Task: estimate the r2SCAN+U result for CrTiO4 (Cc).
Answer: largest atomic moment 1.91 μB, magnetisation 0.39 T, size of the spin polarisation at Fermi level 100 % and lead of parallel spins over the best other order 17.4 meV per magnetic atom